DFT results

According to PBEsol, cobalt (P6_3/mmc, #194) (under (0001)[2-1-10] shear, all other stress components relaxed) (remark: past the first instability in PBEsol) has a length of the most stretched Co–Co bond at 12.2% shear strain of 2.604 Å, a length of the most stretched Co–Co bond at 14% shear strain of 2.632 Å, a length of the most stretched Co–Co bond at 14.9% shear strain of 2.646 Å, a length of the most stretched Co–Co bond at 16.2% shear strain of 2.669 Å and a length of the most stretched Co–Co bond at 17.5% shear strain of 2.691 Å.